1. dissociation of adsorbed Si2H6 into 2 adsorbed SiH3 on Mo(110) at a Br precoverage of 3.6 nm⁻², cell cross-section 1.12 nm^2: harmonic transition-state theory on optB88-vdW//rev-vdW-DF2 (remark: the same calculation in rev-vdW-DF2 missed its lab check on clean surfaces' barriers; only an estimate, as no saddle converged; further bonds break past the saddle) log₁₀ of the reaction probability per gas-surface collision at 300 °C, without blocking by the layer 0.0
2. near-interface Si dangling bond with one Si–Si and two Si–O back bonds in a stack of SiO2 on Si0.75Ge0.25(110) coherently strained to Si, 1.4 Å into the amorphous SiO2 from interface 1, total charge -1, reaction: Si-H + H in a bond of the channel → bare Si + H2: r2SCAN (remark: one path at one site in one model; the bonds that change differ from those named; the products have a lower arrangement; the same calculation in HSE06 missed its lab check) energy of the final state relative to the neutral dangling bond alone, H2 in the gas and an electron at the conduction edge of Si0.75Ge0.25 0.91 eV
3. ML NbOBr2 (structure type: NbOI2), biaxial strain ε = -2%, relaxation started from a polar configuration: r2SCAN+rVV10 (remark: not checked against measurements; it has no polar well) Nb-O distance (Nb with 6 neighbors) 1.90 Å, d_min(Nb–Br) for Nb with CN = 6 2.58 Å, longest Nb-Br distance for 6-coordinate Nb 2.67 Å
4. ligand-exchange pathway from MoO2Cl2 + AlH3 to MoH(O)2Cl + AlH2Cl in the gas phase: ωB97M-V//ωB97X-D3(BJ) Eckart tunneling coefficient of the highest-lying transition state at 100 °C 1, Eckart tunneling coefficient of the highest-lying transition state at 200 °C 1, Eckart tunneling coefficient of the highest-lying transition state at 300 °C 1, Eckart tunneling coefficient of the highest-lying transition state at 400 °C 1
5. gaseous WCl4Br⁺, singlet, cation of: bromotetrachlorotungsten: ωB97X-D3(BJ) q_Hirshfeld(W) 0.63 e, algebraically smallest Hirshfeld charge of an individual chlorine atom 0.03 e, maximum Cl partial atomic charge (Hirshfeld) 0.07 e, q_Hirshfeld(Br) 0.17 e
6. the gas-phase reaction CoCp(CO)(PH3) → CoCp(PH3) + CO: CCSD(T)//PBE0-D3(BJ) (remark: a large T1 diagnostic) bond dissociation energy at 298 K (as an enthalpy) 178.6 kJ/mol
7. SiO2(101) (α-cristobalite, single SiOH: 4.9 nm⁻²), surface O atom (bonded to Si, and to Hf of the adsorbate; 0.2 Å above the adsorbate-free surface's top heavy atom) beside the adsorbed product of the step O-H* + Hf(MeCp)2Me(OMe) → O-Hf(MeCp)2Me* + MeOH, surface coverage 0.61 nm⁻²: r2SCAN+rVV10 (remark: the product may have lower forms) bond length d(O-Si) 1.60 Å, substrate–adsorbate bond distance d(O–Hf) 2.00 Å
8. the gas-phase dissociation InCl2(OSiMe3)⁻ → InCl2⁻ + OSiMe3: ωB97M-V//ωB97X-D3(BJ) (remark: not checked against measurements) E_diss at 0 K 2.66 eV
9. vapor-phase elimination of atomic Br from SnBr3I to give SnBr2I: ωB97M-V//ωB97X-D3(BJ) (remark: not checked against measurements) dissociation energy at 0 K 2.85 eV
10. clean (-111) facet of m-ZrO2, reaction Zr(hfac)* + Hhfac(g) → Zr(hfac)2* + H* (on O) at a top Zr atom (originally bonded to 6 O), 1.33 nm^2 surface supercell: RPBE//r2SCAN+rVV10 (remark: not checked against measurements; a state may be metastable) reaction energy of the ligand uptake step -0.16 eV
11. InGaZnO4 (amorphous, low density, 5.24 g/cm³), O atom (bonded to 3 In and 1 Ga; to 2 In and 1 Ga without the defect; 2.63 Å from the defect) at an O vacancy holding one H (charge -1; as H on metal; the missing O was bonded to 2 In and 1 Ga; nearest metals Ga at 1.8 Å, In at 2.2 Å, In at 2.5 Å, Ga at 3.2 Å and In at 3.5 Å): r2SCAN (remark: not checked against measurements; a learned potential made the glass; metals trap two of the electrons, and in HSE06 such forms are almost never as stable as charge +1; includes a lasting rearrangement of the glass; without the cell's charged background, about 0.2 eV higher per unit of positive charge; with the core hole its sign may differ) initial-state O 1s core-level binding energy shift relative to the O average in the defect-free film 0.15 eV, initial-state O 1s core-level binding energy shift relative to the same atom in the defect-free structure 0.38 eV
12. α-alumina, Mo_Al defect, charge +3, atom: Al with 6 O at 1.79 to 2.10 Å, 2.8 Å from the defect: HSE06 ΔSCF on r2SCAN geometries (remark: such values missed their lab check, which had only other elements) ΔE_B(Al 2p) relative to the perfect crystal 1.52 eV
13. BHOC(CH3)(CHC(CH3)(O))* → acac* + BH* on Ru(10-15), acac: acetylacetonate: rev-vdW-DF2 (remark: not checked against measurements) energy change of the surface reaction, each species adsorbed on its own -0.12 eV
14. diamond cubic silicon (Fd-3m, No. 227), Tl_Si defect, charge 0, spin 1/2, about C3v symmetry, nucleus: Si with 4 Si at 2.35 to 2.36 Å, 7.89 Å from the atom with the most spin, mean of 3 alike: HSE06 (remark: probably depends on the cell's size; the isotropic part lacks core polarization) ²⁹Si principal hyperfine coupling constant (smallest in magnitude) -0.30 MHz, ²⁹Si principal hyperfine coupling constant (intermediate in magnitude) -0.53 MHz, ²⁹Si HF tensor principal value A_ii (largest in magnitude) -5.38 MHz
15. bare TiN(100) versus amorphous Al2O3 with 7.2 OH per nm², initial uptake of Mo(C6H6)2 after the inhibitor acetic acid (100 Pa; a full layer wherever it stays), precursor at 10 Pa: transition-state theory on rev-vdW-DF2//r2SCAN+rVV10 (no better than guessing on published processes) (remark: this method missed its lab check on sticking probabilities; first steps on ideal surfaces, not a film's selectivity; one patch of a glass that a learned potential made; the slab has a lower form; this approach missed its lab check on selectivity; uptake on Al2O3 is rough; uptake on TiN(100) is rough) lg of the uptake rate on TiN(100) relative to that on Al2O3, at 150 °C -28.1, lg of the uptake rate on TiN(100) relative to that on Al2O3, at 250 °C -23.1, lg of the uptake rate on TiN(100) relative to that on Al2O3, at 350 °C -19.6
16. amorphous In-Zn-O with In:Zn = 5:1, O atom (bonded to 4 In at 2.14 to 2.32 Å), no defects, quench #1: r2SCAN (remark: such values missed their lab check; a learned potential made the glass) ¹⁷O QCC (C_Q) -1.81 MHz, quadrupolar asymmetry parameter η_Q 0.51
17. O vacancy near the (11-20)-oriented 4H-SiC/SiO2 interface, 0.0 Å into the amorphous SiO2 from interface 1, total charge 0, reaction: Si-Si + H2O → Si-OH + H-Si: RPBE (remark: one path at one site in one model; an end point may not be fully relaxed; may include a change elsewhere in the stack; not checked against measurements) energy of the initial state with respect to the neutral site plus free H2O 1.06 eV, E_TS − E(site⁰) − E(H2O, gas) 2.28 eV, energy of the reaction-path end point relative to the neutral site and H2O at infinite separation 0.89 eV
18. Al3Sc (Pm-3m), interstitial O, under 1 bar each of H2O and H2, if no compound forms: r2SCAN+rVV10 on rescaled r2SCAN geometries (remark: not checked against measurements; beyond the dilute limit, so only a formal value) log10 of the oxygen solubility (atoms per host atom) at 100 °C 9.4, log10 of the oxygen solubility (atoms per host atom) at 400 °C 4.4, log10 of the oxygen solubility (atoms per host atom) at 800 °C 2.2
19. [Ni(H2O)6]²⁺ + C2F3O2⁻ = [Ni(C2F3O2)(H2O)5]⁺ + H2O (aqueous), ligand, in any protonation state: trifluoroacetate: ωB97M-V/SMD//B3LYP-D4 with no outer waters (remark: this method missed its lab check; the method's mean absolute error on like measurements is 8.1 log units) common logarithm of the equilibrium binding constant at 25 °C 3.6, standard reaction free energy ΔG° at 25 °C -20.6 kJ/mol
20. orthorhombic Al2Ba3Ge2 (Immm, No. 71), r2SCAN-relaxed structure, a < b < c: r2SCAN Sharvin conductance per unit area through the (111) plane 0.221 ×10¹⁵ S/m²
21. cubic AgCdSb (F-43m, No. 216), at the r2SCAN equilibrium geometry: r2SCAN+SOC + Boltzmann transport with a constant relaxation time (remark: the same calculation in r2SCAN missed its lab check on Hall coefficients for a constant mean free path; without dispersion, so weakly bound layers or chains may lie too far apart; the mean Hall coefficient's sign depends on the scattering that is assumed) ordinary low-field Hall coefficient R_H at 295 K (negative for electrons) -4.93 ×10⁻¹⁰ m³/C
22. SiH3N(CH3)2 adsorbed on Mo/Si-terminated tetragonal MoSi2(110): RPBE//rev-vdW-DF2 (remark: the same calculation in rev-vdW-DF2 missed its lab check; some starts fell apart, so it may be short-lived) chemisorption or physisorption energy (negative if bound) -0.54 eV, formation energy referenced to gas-phase CH4, NH3, SiH4 and H2 1.59 eV
23. Ti(HCl)(NH)Cl3 adsorbed on N/Ti-terminated TiN(100): rev-vdW-DF2 net Bader charge of the adsorbate -1.10 e, adsorbate-induced work function change, one adsorbate per 1.07 nm² 0.77 eV, largest harmonic frequency of the adsorbed species 3405 1/cm
24. interstitial Re in amorphous Ta4N5, atom relaxed after insertion at the largest voids, unweighted mean over sites: PBEsol on r2SCAN geometries (remark: the same calculation in r2SCAN missed its lab check; a learned potential made the glass; the glass settled further at some sites; other atoms move most in some hops; single hops understate the barrier to diffusion) lowest single-hop migration barrier 1.20 eV, formation energy of the saddle-point configuration of the lowest-barrier hop, with μ_Re = E(bulk Re) 2.66 eV